Simulation summary

compound; symmetry; system; functional; result; expt.
Pb3ZrTi2O9; Pm, #6; thallium on the lead site (8-fold site), 1 out of 6; PBEsol; "lattice constant a 5.776 Å; lattice constant b 3.957 Å; lattice constant c 8.942 Å; mean distance from the doped site to its 8 nearest neighbours 2.714 Å; change in volume per atom -0.393 %"; -
Ge5Si2; C2/m, #12; -; PBEsol; "lattice constant a 13.15 Å; lattice constant b 3.971 Å; lattice constant c 11.89 Å; β of the conventional cell 95.78 °"; -
HgCdTe2; P-4m2; -; PBE; "lattice constant a 4.684 Å; lattice constant c 6.620 Å; density 6.496 g/cm³; mean distance to the nearest neighbour 2.863 Å; mean distance from Cd to its 4 nearest neighbours 2.859 Å"; -
Pt3PdSi4; Pm, #6; arsenic on the silicon site (site 1 of 4), 25% As substitution; PBE; "lattice constant a 5.798 Å; lattice constant b 3.628 Å; lattice constant c 6.069 Å; mean distance from the doped site to its 8 nearest neighbours 2.728 Å; change in volume per atom 4.326 %"; -
Ag; Fm-3m, #225; -; PBEsol; lattice constant a 4.052 Å; a = 4.078 Å (fcc, 293 K)
WO3; P-42_1m, #113; nitrogen on the oxygen site (next to 1 W), 4.17% N substitution; r2SCAN; "lattice constant a 7.603 Å; lattice constant c 3.903 Å; mean distance from the doped site to its nearest neighbour 1.843 Å; change in volume per atom 0.565 %"; -
Ba2LaCu3O6; P4/mmm; Rb substituting for Ba, 1 in 4; PBEsol; "lattice constant a 3.892 Å; lattice constant c 11.91 Å; mean distance from the doped site to its 8 nearest neighbours 2.882 Å; change in volume per atom -0.447 %"; -
MoSTe; P-3m1, #164; -; PBE+D3(BJ); "lattice constant a 3.319 Å; lattice constant c 12.93 Å"; -
Ti2ZrCN2; I4mm, #107; -; r2SCAN; "lattice constant a 3.111 Å; lattice constant c 13.32 Å; density 5.848 g/cm³; mean distance to the nearest neighbour 2.114 Å; shortest distance between two atoms 2.057 Å"; -
Ni6AlSi; P4/mmm; -; LDA; "lattice constant a 3.459 Å; lattice constant c 6.900 Å; density 8.190 g/cm³; mean distance to the nearest neighbour 2.418 Å; mean distance from Al to its 12 nearest neighbours 2.467 Å"; -
CdZnTe2; P3m1, #156; thallium on the cadmium site, 1 out of 9; PBE; "lattice constant a 4.527 Å; lattice constant c 7.506 Å; mean distance from the doped site to its 4 nearest neighbours 2.998 Å; change in volume per atom 1.460 %"; -
wurtzite GaAs; P63mc; Fe substituting for Ga, 5.56% Fe; PBEsol; "lattice constant a 3.975 Å; lattice constant c 6.572 Å; mean distance from the doped site to its 4 nearest neighbours 2.335 Å; change in volume per atom -0.795 %"; -
In3Ga3Se4Te2; Cm, #8; -; PBE+D3(BJ); "lattice constant a 16.67 Å; lattice constant b 4.006 Å; lattice constant c 12.34 Å; density 5.438 g/cm³; mean distance to the nearest neighbour 2.567 Å; β of the conventional cell 123.5 °"; -
CsBe2BO3F2; R32, #155; silicon on the boron site, 1 out of 4; PBE; "lattice constant a 4.536 Å; lattice constant c 21.83 Å; mean distance from the doped site to its 3 nearest neighbours 1.639 Å; change in volume per atom 2.160 %"; -
TiNbCo3Al3; R-3m; Ni substituting for Co, 1 in 12; PBEsol; "lattice constant a 5.363 Å; lattice constant c 12.74 Å; mean distance from the doped site to its 12 nearest neighbours 2.667 Å; change in volume per atom 0.252 %"; -
AlVO4; I-4m2, #119; -; PBE; "lattice constant a 3.698 Å; lattice constant c 9.152 Å"; -